Computed values

Within r2SCAN meta-GGA, YRu2O6 (space group #162) is found to have a density of 5.78 g/cm³, an energy above competing phases of 41 meV/atom and a cohesive energy of 5.64 eV/atom.

Within r2SCAN+rVV10, La2SnO (space group #63) is found to have a density of 6.26 g/cm³, an energy above competing phases of 27 meV/atom, a cohesive energy of 5.78 eV/atom and a states at Fermi level of 0.09 per eV per atom.

Within r2SCAN+D4, SiTe (space group #69) is found to have a density of 3.90 g/cm³ and a states at Fermi level of 0.104 per eV per atom.

Within r2SCAN+rVV10, Fe6CoSi (space group #123) is found to have a density of 7.75 g/cm³, an energy above competing phases of 28 meV/atom, a cohesive energy of 5.08 eV/atom and a states at Fermi level of 0.51 per eV per atom.